Calculated properties

ScInO3 (R3m) (at the lattice parameters of InAlO3) was studied in GW (G0W0@PBEsol), where its calculated smallest direct gap equals 4.769 eV.

PbBaO2S (P4/mmm) was studied in PBE+D3, where its energy of formation equals -1.31 eV/atom.

Mn3SeO6 (R3) was studied in PBEsol, where its volume equals 10.7 Å³/atom.

AlSbNP (P3m1) was studied in rev-vdW-DF2, where its density of states within about 0.2 eV of the Fermi level equals 0.155 states/eV per atom and its mean Fermi velocity equals 5.362 10⁵ m/s.